Computed values

formula & symmetry & system & theory & remark & result \\
\hline
Rh$_2$InP & Pmmn, #59 & (100) slab, film thickness 7.1 Å & HSE06 hybrid DFT & - & electronic DOS in a window of about ±0.2 eV centered on the Fermi energy 0.271 states/eV per atom \\
chalcopyrite ZnSnAs$_2$ & - & Pd$_{\mathrm{Sn}}$ center, site fraction 1/8 & r2SCAN meta-GGA & - & unit-cell parameter a 5.870 Å; c-axis lattice parameter 11.52 Å; average distance from the dopant site to its 4 nearest neighbors 2.437 Å; relative variation of the volume per atom -1.923 % \\
Ni$_2$Co$_3$Cu$_3$Al$_8$ & Amm2, #38 & - & BEEF-vdW & - & electronic DOS in a window of about ±0.4 eV centered on the Fermi energy 0.447 states/eV per atom \\
Mg$_2$Cd$_3$Se$_2$Te$_3$ & Cm, #8 & - & DFT (PBEsol) & - & formation energy from the elements -0.7 eV/atom \\
MoPt2-type WPt$_2$ & - & - & r2SCAN meta-GGA & - & unit-cell parameter a 2.773 Å; lattice constant b 3.953 Å; c-axis lattice parameter 8.301 Å \\
Cd$_2$Zn$_4$S$_3$Se$_3$ & Pmm2, #25 & As$_{\mathrm{Se}}$ center (site 2 of 3), site fraction 1/6 & PET-MAD-S 1.6+D3(BJ) (machine-learned potential) & - & ΔE$_{sub}$ 2.0 eV \\
Sb$_2$STe$_2$ & R$\bar{3}$m, #166 & As$_{\mathrm{Sb}}$ center, site fraction 1/14 & HSE06+D3(BJ) & doubtful: it includes the strain energy of another functional's geometry & ΔE$_{sub}$ 0.5 eV \\
CaAuCuGe$_2$ & I$\bar{4}$m2, #119 & V$_{\mathrm{Au}}^{×}$ center, 25-atom supercell, elemental reference states & r2SCAN meta-GGA & - & formation energy E$_f$ 0.9 eV \\
GaVO4 & Cmcm & Ti substituting for V, 1 in 6 & r2SCAN meta-GGA & - & net magnetic moment of the simulation cell (spin only) 1 Bohr magnetons; maximum local spin moment 0.280 Bohr magnetons \\
YZnPS & - & P$_{\mathrm{S}}^{×}$ center in a sheet, 32 atoms per supercell & HSE06 hybrid DFT & doubtful & ionization potential (IP) 6.5 eV \\
LiScTi$_2$O$_6$ & R3, #146 & Hf$_{\mathrm{Ti}}$ center (6-fold site), site fraction 1/8 & r2SCAN meta-GGA & - & calculated maximum bandgap in the neighbourhood of the Fermi energy 3.761 eV; calculated E$_{LUMO}$ − E$_{HOMO}$ 3.761 eV \\
TaMnIrRh & I$\bar{4}$m2, #119 & V$_{\mathrm{Mn}}^{×}$ center, 32 atoms per supercell & r2SCAN meta-GGA & - & electronic DOS in a window of about ±0.4 eV centered on the Fermi energy 0.663 states/eV per atom; electron spin polarization in an energy window around E$_F$ -7.29 %; maximum local spin moment 3.742 Bohr magnetons \\
Ag$_2$BiSbSe$_4$ & Imma, #74 & - & HSE06 hybrid DFT & - & calculated maximum bandgap in the neighbourhood of the Fermi energy 0.670 eV; calculated E$_{LUMO}$ − E$_{HOMO}$ 0.670 eV \\
Sc$_2$Se$_3$ & P2$_1$/m, #11 & (010) slab, film thickness 7.6 Å & DFT-LDA & doubtful: it includes the strain energy of another functional's geometry & surface formation energy 0.8 J/m^2 \\
TiMnO$_4$ & P2/c, #13 & V$_{\mathrm{Mn}}^{×}$ center, 24 atoms per supercell & HSE06 hybrid DFT & not the ground state; doubtful & calculated maximum bandgap in the neighbourhood of the Fermi energy 0.705 eV; calculated E$_{LUMO}$ − E$_{HOMO}$ 0.646 eV; net magnetic moment of the simulation cell (spin only) 5 Bohr magnetons; maximum local spin moment 2.692 Bohr magnetons \\
LiNbO3-type ZnGeO$_3$ & - & Ga$_{\mathrm{Ge}}$ center, site fraction 1/8 & r2SCAN meta-GGA & - & unit-cell parameter a 5.017 Å; c-axis lattice parameter 13.16 Å; average distance from the dopant site to its 6 nearest neighbors 1.985 Å; relative variation of the volume per atom 0.858 % \\